Compound & Space group & Functional & Hole mass (harmonic mean over directions) [m_e] \\
\hline
Y2Ba2O5 & C2/m & r²SCAN+D3(BJ)-ATM & 1.376 \\